DFT results

When the (100) surface plane of tetragonal BaMgAg [I4/mmm] (7.1 Å slab) is calculated with LDA (remark: doubtful: it includes the strain energy of another functional's geometry), the surface energy is 0.7 J/m2.

When orthorhombic Sn2ZnO3 [Pmmn] is calculated with rVV10 (remark: without LO-TO splitting), the highest zone-center phonon is 507 cm-1.

We ran rMGGAC on the (100) surface of SnSeTe [C2/m] (11.6 Å film) (remark: doubtful: the cell's symmetry or starting geometry may have kept it from a lower structure) and found that its work function is 4.8 eV.

When orthorhombic HfWPd2Si2 [Pmn2_1] is calculated with PBEsol, the formation energy is -0.7 eV/atom.

We ran r²SCAN on the (010) surface plane of orthorhombic ordered W0.5Mo0.5 [Amm2] (8.9 Å slab) and found that its work function is 4.8 eV.

We ran r²SCAN on SiSn [P1] and found that its density of states within about 0.4 eV of the Fermi level is 0.065 states/eV per atom.

We ran r²SCAN on germanium substituting for phosphorus (site 4 of 6) in trigonal AlB2P3 [P3m1] (sublattice concentration 1/18) and found that its lattice constant a is 3.371 Å, its lattice constant c is 17.52 Å, its mean distance from the doped site to its nearest neighbour is 2.032 Å and its change in volume per atom is -0.063 %.

We ran PBEsol on cubic Cs2CdNiF6 [Fm-3m] (remark: not the ground state) and found that its shear modulus (Hill average) is 32.88 GPa, its Young's modulus (Hill average) is 85.58 GPa, its elastic constant C11 is 119.7 GPa, its elastic constant C12 is 47.84 GPa, its elastic constant C44 is 31.00 GPa and its highest zone-centre vibration of the computed cell is 444.1 cm⁻¹.

When orthorhombic Mn4FeNi3Ge4 [Imm2] is calculated with HSE06, the theoretical band gap is 0.0 eV.

We ran optPBE-vdW on a neutral nitrogen vacancy in orthorhombic Hf3MnN [Cmcm] (30-site supercell, all Δμ = 0 relative to the elemental phases) (remark: doubtful: it includes the strain energy of another functional's geometry) and found that its formation energy is 3.8 eV.

We ran GAM on the (010) surface plane of monoclinic Cu2ZnSnSeTe3 [Cm] (4.2 Å slab) and found that its ionization potential is 5.1 eV.

When the (110) surface of HfTiAuCu [P4mm] (11.6 Å film) is calculated with HSE06, the theoretical band gap is 0.0 eV.

We ran LDA on neutral tellurium on the tantalum site in trigonal ZrTaSeTe3 [P3m1] (supercell size: 24 atoms) and found that its density of states within about 0.4 eV of the Fermi level is 0.468 states/eV per atom.

When the (11-20) surface plane of trigonal ordered HfSb0.5As0.25P0.25 [P-3m1] (7.6 Å slab) is calculated with PBEsol, the density of states within about 0.2 eV of the Fermi level is 0.639 states/eV per atom.

When trigonal Pt3TeS2Se3 [P3m1] is calculated with r²SCAN (remark: doubtful), the density of states within about 0.4 eV of the Fermi level is 0.212 states/eV per atom.

We ran HISS on Sb substituting for Se in a sheet of In2S2Se (25% Sb) (remark: doubtful) and found that its work function is 6.1 eV.

We ran rev-vdW-DF2 on alpha-Sr2VO4 and found that its density of states within about 0.2 eV of the Fermi level is 0.332 states/eV per atom and its spin polarisation near the Fermi level is 84.00 %.

In the lab, Co (Fm-3m) shows a mean surface energy of 2.282 J/m² (high temperature, near melting point). When the (111) surface plane of β-cobalt metal (8.0 Å slab) is calculated with PET-OMat-S (machine-learned potential), the surface energy is 2.1 J/m2.

When the (11-20) surface plane of trigonal Fe5Ge [P-3m1] (6.0 Å slab) is calculated with PBEsol, the mean distance to the nearest neighbour is 2.398 Å, the distance between the film's outermost nuclei is 4.366 Å and the shortest distance between two atoms is 2.380 Å.

We ran BEEF-vdW on phosphorus substituting for sulfur (next to 1 Mo and 2 W) in orthorhombic SnW2MoS8 [Pmm2] (sublattice concentration 1/16) and found that its density of states within about 0.4 eV of the Fermi level is 0.299 states/eV per atom.

When selenium substituting for phosphorus (site 2 of 2) in triclinic RbP2H3O6 [P-1] (sublattice concentration 1/4) is calculated with mBEEF, the theoretical widest gap near the Fermi level is 2.035 eV and the theoretical gap between filled and empty levels is 2.035 eV.

When the (100) surface plane of tetragonal YbCuSb2 [P4/nmm] (12.9 Å slab) is calculated with PBEsol, the work function is 4.0 eV.

We ran PBEsol on a film with its surfaces parallel to the (010) planes of Sc6Zn5Sn (≈7-Å-thick layer, film plane {110} in the underlying cubic frame, outermost Sc exchanged for Zr) and found that its density of states within about 0.2 eV of the Fermi level is 1.271 states/eV per atom.

As measured, VO2 (P21/c) has a Debye temperature of 700 K (calorimetric, from heat capacity at 50-100 K, vacuum adiabatic calorimetry). We ran r²SCAN on monoclinic vanadium(IV) oxide [C2/m] and found that its longitudinal speed of sound in a polycrystal is 7.478 km/s, its transverse speed of sound in a polycrystal is 3.958 km/s and its elastic Debye temperature is 606.4 K.

We ran r²SCAN on neutral rhodium on the magnesium site (site 2 of 2) in rhombohedral SrMg2Rh [R3m] (supercell size: 32 atoms) and found that its mean outward shift of the defect site's first shell of neighbours is -0.145 Å and its largest shift of a host atom is 0.280 Å.

When a film with its surfaces parallel to the (110) planes of PtZnIn (thickness ~11 Å, Ga replacing the outermost In atoms) is calculated with PBEsol (remark: doubtful), the density of states within about 0.2 eV of the Fermi level is 0.460 states/eV per atom.

We ran r2SCAN+SOC on the (101) surface plane of tetragonal Tl2SeI4 [I4/mmm] (11.7 Å slab) and found that its theoretical smallest direct gap is 1.593 eV.

We ran TM on a neutral P vacancy in CsKCd2P2 [P-3m1] (24-atom cell) (remark: doubtful) and found that its net spin moment of the cell is 0.498 μB and its largest spin moment on one atom is 0.030 μB.

When selenium substituting for sulfur (site 2 of 3) in monoclinic Ba2Sn3S8 [C2/m] (sublattice concentration 1/16) is calculated with LDA (remark: doubtful: it includes the strain energy of another functional's geometry), the substitution energy is 0.3 eV.

We ran PBEsol on the (11-20) surface plane of trigonal CrMo3C2N2 [P3m1] (7.0 Å slab) and found that its density of states within about 0.2 eV of the Fermi level is 0.595 states/eV per atom, its spin polarisation near the Fermi level is -0.61 % and its largest spin moment on one atom is 0.950 μB.

When a sheet of Mn3PtS8 [R-3m] (2 layers) is calculated with HSE06, the theoretical band gap is 0.7 eV.

We ran PBEsol+D3 on the (001) surface plane of monoclinic CsAuTeSe2 [C2/c] (3.6 Å slab) and found that its theoretical smallest direct gap is 1.903 eV.